{"compound": "interstitial H at the Σ5 (310)[001] symmetric tilt grain boundary in θ-CuAl2", "system": "one solute atom per 0.91 nm²", "method": "RPBE", "remark": "not checked against measurements", "solute-induced change in the work of separation per solute atom in the Rice-Wang model, solute staying where cleavage leaves it (negative = embrittling) [eV]": -0.58}
{"compound": "gas-phase dissociative ionization e⁻ + AlMe2Br → AlMeBr + CH3⁺ + 2 e⁻", "method": "PBE0-D3(BJ)//ωB97X-D3(BJ)", "remark": "not checked against measurements", "thermodynamic threshold energy at 0 K [eV]": 13.36}
{"compound": "Si vacancy near the interface of SiO2 on Si(001) under 1.5% biaxial compression", "system": "2.1 Å into the Si from interface 1, at a site bonded to 4 Si", "method": "HSE06", "remark": "one site in one model; this method missed its lab check; includes rebonding", "vertical charge transition level above the Si VBM (charge -1 → 0) [eV]": 0.22, "reorganisation energy released in charge state 0 after vertical charge transition from -1 [eV]": 0.40, "1D configuration coordinate offset ΔQ, charge states 0/-1 [amu^½ Å]": 9.5}
{"compound": "a-InGaZnO4 (low density, 5.53 g/cc)", "system": "O atom (bonded to 1 In, 1 Ga and 1 Zn at 1.82 to 2.09 Å), defect-free, quenched sample 5", "method": "HSE06 on r²SCAN geometries", "remark": "such values missed their lab check; a learned potential made the glass", "C_Q(¹⁷O) [MHz]": 4.40}
{"compound": "amorphous Si3N4", "system": "one Ne atom, at one cell's lowest site, centred 2.35 Å from the nearest atom of the undisturbed glass, closest contact Ne to N 2.45 Å, at rest", "method": "r²SCAN+rVV10", "remark": "a learned potential made the glass", "Bader charge on Ne [e]": -0.06, "largest single-atom displacement of the glass network [Å]": 0.11, "strain energy of the glass network [eV]": 0.06}
{"compound": "orthorhombic Pt3Si", "system": "r2SCAN structure, axes c < a < b", "method": "LAK + Boltzmann transport with a constant mean free path", "remark": "not checked against measurements", "Δρ⊥/ρ0 (orbital, averaged over three axes, Bλ = 100 T·nm) [%]": 4.4, "Δρ⊥/ρ0 (orbital, averaged over three axes, Bλ = 1000 T·nm) [%]": 100, "orbital LMR at B × MFP = 100 T nm (mean of three axes) [%]": 2.8, "orbital LMR at B × MFP = 1000 T nm (mean of three axes) [%]": 39}
{"compound": "tetragonal (P42/nmc) Hf0.75Zr0.25O2 with Ga on 6.25% of the cation sites and compensating vacancies on 1.56% of the O sites", "system": "stress-free, one quasi-random Hf23Zr7Ga2O63 cell", "method": "r²SCAN+rVV10", "remark": "the tetragonal cell is distorted, and is tetragonal only on average", "effective CN of Ga": 4.2, "average bond distance of Ga to its bonded neighbors [Å]": 1.890, "effective CN of Hf": 6.5, "average bond distance of Hf to its bonded neighbors [Å]": 2.129, "effective CN of Zr": 6.6, "average bond distance of Zr to its bonded neighbors [Å]": 2.147}
{"compound": "cubic Y2O3", "space_group": "Ia-3", "system": "Al on Y's site next to a vacancy of Y, charge -3, C1 symmetry, local vibrational mode: the 2nd highest of 2 found about its light atoms, mostly of atoms other than the defect's Al", "method": "r2SCAN", "normalized kinetic energy distribution (KED) weight in the mode for a neighboring O atom 1.82 Å away from the defect's Al": 0.59, "normalized kinetic energy distribution (KED) weight in the mode for a neighboring O atom 1.84 Å away from the defect's Al": 0.18, "KE(defect Al)/KE(mode)": 0.10, "normalized kinetic energy distribution (KED) weight in the mode for a neighboring O atom 1.77 Å away from the defect's Al": 0.02}
{"compound": "zinc monoxide", "system": "Ru substitutional on Zn (Ru_Zn), charge +2", "method": "r2SCAN", "Bader charge of one Zn atom 5.3 Å from the defect center [e]": 1.23}
{"compound": "pre-reaction complex of the gas-phase protolysis RhCl3 + HCOOH → Rh(HCOO)Cl2 + HCl", "system": "singlet", "method": "ωB97X-D3(BJ)", "remark": "a ground state's spin is unsure", "entropy with respect to the infinitely separated reactants (298 K, 1 bar) [J/(mol K)]": -166.3}
{"compound": "In-Ga-Zn oxide (amorphous, 2:1:2 metal atomic ratio)", "system": "H atom (of a hydroxyl; nearest O at 0.973 and 2.07 Å; its O has Zn at 1.94 Å (which has 4 O), Zn at 2.03 Å (4 O), In at 2.43 Å (6 O)) at interstitial H (charge -1; as a hydroxyl; nearest metals Zn at 2.3 Å, In at 2.5 Å, Zn at 2.5 Å, In at 2.6 Å and Ga at 2.7 Å)", "method": "r2SCAN", "remark": "such values missed their lab check, which had only other elements; a learned potential made the glass; it may ionize in a larger cell; metals trap two of the electrons, and in HSE06 such forms are almost never as stable as charge +1; includes a lasting rearrangement of the glass", "²H QCC (C_Q) [MHz]": 0.267, "quadrupole asymmetry parameter η": 0.01}
{"compound": "clean copper (111) surface", "system": "reaction Ru(tmm)(CO)3 → Ru(tmm)(CO)2* + CO* (Ru(tmm)(CO)3 = tricarbonyl(trimethylenemethane)ruthenium) at a full inhibitor layer of 1-octanethiol (bound by OctSH → C8H17S* + ½ H2; 6.1 per nm²), less one molecule per cell,, 1.48 nm² cell, gas at 10 Pa", "method": "transition-state theory on rev-vdW-DF2//r²SCAN+rVV10", "remark": "not checked against measurements; a higher saddle may lie on the way; an unconfirmed saddle; the inhibitors move aside, over an unknown barrier; the product can fall back, so it assumes a further step that takes 1 s; with estimated vibrations", "log10 of the net rate per site in s⁻¹ at 150 °C, ignoring competing reactions": -45.7, "log10 of the net rate per site in s⁻¹ at 250 °C, ignoring competing reactions": -39.5, "log10 of the net rate per site in s⁻¹ at 350 °C, ignoring competing reactions": -35.2}